{"compound": "Mg8B5N10I", "space_group": "No. 74", "method": "r2SCAN meta-GGA", "constant-volume specific heat capacity at 298 K [J/(g K)]": 0.770}
{"compound": "copper(II) sulfate", "space_group": "No. 15", "method": "r2SCAN meta-GGA", "constant-volume specific heat capacity at 298 K [J/(g K)]": 0.605}
{"compound": "MnSc2Se2S2", "space_group": "No. 8", "method": "r2SCAN meta-GGA", "constant-volume specific heat capacity at 298 K [J/(g K)]": 0.441}
{"compound": "barium gallate", "space_group": "No. 40", "method": "r2SCAN meta-GGA", "constant-volume specific heat capacity at 298 K [J/(g K)]": 0.400}